Computed values

Calculations on a neutral Ga vacancy in Ti4GaC2 (space group Cmcm) (42-atom cell, from the pure elements) with SevenNet-l3i5 (machine-learned potential) yield a defect formation energy of 1.6 eV. Calculations on a neutral vacant H site (Va_H) (site 1 of 2) in tetragonal Rb2SiH5F (space group I4mm) (36-atom cell, chemical potentials of the pure elements) with r²SCAN yield a defect formation energy of 1.5 eV. With LDA, we obtain for a neutral vacant C site (Va_C) in tetragonal Ti5CN4 (space group I4/mmm) (50-atom cell, chemical potentials of the pure elements) (remark: doubtful: it includes the strain energy of another functional's geometry) a defect formation energy of 0.9 eV. With SOGGA, we obtain for a neutral vacant C site (Va_C) in hexagonal Zr3C2S (space group P63/mmc) (48-atom cell, chemical potentials of the pure elements) (remark: doubtful: it includes the strain energy of another functional's geometry) a defect formation energy of 2.3 eV. With PET-OMat-S (machine-learned potential), we obtain for a neutral vacant Cd site (Va_Cd) (next to 4 Te) in orthorhombic Cd3ZnS2Te2 (space group Pmm2) (32-atom cell, chemical potentials of the pure elements) a defect formation energy of 1.9 eV. With BLYP, we obtain for a neutral H interstitial (H_i) in tetragonal Ir2Rh9Pt (space group P4/mmm) (48-atom cell, chemical potentials of the pure elements) (remark: doubtful: it includes the strain energy of another functional's geometry) a defect formation energy of 0.7 eV. Calculations on a neutral vacant Pt site (Va_Pt) (next to 4 Au, 4 Pt and 4 Zn) in tetragonal Pt3AuZn2 (space group P4/mmm) (24-atom cell, chemical potentials of the pure elements) with HSE06 (remark: doubtful: it includes the strain energy of another functional's geometry) yield a defect formation energy of 1.0 eV. Calculations on a neutral Sr interstitial (Sr_i) in tetragonal Sr2AuAg3Al4 (space group P-4m2) (30-atom cell, chemical potentials of the pure elements) with r²SCAN-L (remark: doubtful: it includes the strain energy of another functional's geometry) yield a defect formation energy of 2.9 eV.